compound, symmetry, case, functional, remark, surface energy [J/m2]
tetragonal La4CuZn, P4/mmm, "(110) facet, 7.9 Å film", HSE12, doubtful: it includes the strain energy of another functional's geometry, 0.7
Ir3ZnGa2, P4/mmm, "(110) surface, 4.3 Å film", TM, doubtful: it includes the strain energy of another functional's geometry, 2.4
tetragonal BeSiSb2, I-42d, "(110) facet, 12.3 Å film", DFT-PBEsol, -, 0.9
rhombohedral Ta6Mo, R-3, "(10-10) facet, 10.5 Å film", r²SCAN+rVV10, -, 3.2
tetragonal Mo2Pd3, I4/mmm, "(101) facet, 8.1 Å film", DFT-PBEsol, -, 2.7
orthorhombic AgSnCrSe3, Cmcm, "(010) facet, 21.5 Å film", PET-OMat-S (machine-learned potential), -, 0.2
rhombohedral BaAuZnIn, R3m, "(11-20) facet, 6.8 Å film", DFT-PBEsol, -, 0.7
half-Heusler LiMgN, -, "(110) facet, 8.8 Å film", WC, doubtful: it includes the strain energy of another functional's geometry, 1.4
orthorhombic CaLa3Pt2, Pmc21, "(110) facet, 4.3 Å film", DFT-HSE06, doubtful: it includes the strain energy of another functional's geometry, 0.7
rhombohedral ordered In0.5Al0.5Te, R3m, "(11-20) facet, 6.1 Å film", BEEF-vdW, doubtful: it includes the strain energy of another functional's geometry, 0.2
orthorhombic TaIr5, Cmmm, "(100) facet, 5.8 Å film", BLYP, doubtful: it includes the strain energy of another functional's geometry, 2.8
monoclinic SnBiSe3, P21/m, "(010) facet, 4.0 Å film", DFT-HSE06, doubtful: it includes the strain energy of another functional's geometry, 0.2